Simulation summary

Within HSE06-D3(BJ), the band of the bend of OH bonded to Hf and Si (mixed with the Si-O stretch of O bonded to Hf and Si; the higher in wavenumber of 2 such; one mode per cell) at the reacting site after the step (O)2HfCl2* + H2O → (O)2HfCl(OH)* + HCl (earlier: HfCl4 binds at O-H and loses Cl as HCl, then the grafted group loses Cl as HCl to another O-H) on a-SiO2 with 4.1 surface OH sites per nm² (cell covering 1.5 square nanometres) (remark: not checked against measurements; one small patch, and a learned potential made the glass; the product may have lower forms) is found to have an absolute IR intensity A per cell (E-field perpendicular to the surface) of 12 km/mol.
The band of the bend of CH bonded to two C and Si (mixed with the bend of CH bonded to two C; C-C stretch of CH bonded to two C; the highest in wavenumber of 3 such; one mode per cell) at the reacting site after the step Si-H* + CoCp2 → Si-C5H5* + CoH(C5H5) on Si(100)-(2×1):H with one H bonded to each Si of every dimer (cell covering 1.2 square nanometres) was studied in r2SCAN+rVV10 (remark: not checked against measurements; the product may have lower forms), where its absolute IR intensity A per cell (E-field perpendicular to the surface) equals 0.2 km/mol.